First-principles data

At the PBEsol level, CaLaAlS4 [P21/m] shows an electron effective mass m* of 0.54 m_0.